Calculated properties

| Crystal | Symmetry | Case | Functional | Remark | Result | measured |
|---|---|---|---|---|---|---|
| SI$_2$O$_6$ | C2/c | - | r²SCAN+rVV10 | - | volume 15.9 Å³ per atom | - |
| ε-TaN | P$\bar{6}$2m | evaluated at temperature T = 300 K | r²SCAN | metallic, and in good metals electrons carry most of the heat; the lattice part leaves out scattering by electrons, so may be too high | electronic thermal conductivity by Wiedemann Franz at 300 K 64 W/(m K); lattice thermal conductivity 200 W/(m K); isotopically pure lattice thermal conductivity 200 W/(m K); lattice thermal conductivity in 100 nm grains 49 W/(m K); lattice thermal diffusivity 77 mm²/s; isochoric heat capacity 2.63 MJ/(m³ K); heat capacity weighted anharmonic linewidth percent of frequency 0.13 | thermal conductivity = 8.31 W/(m K) (ε, hexagonal) |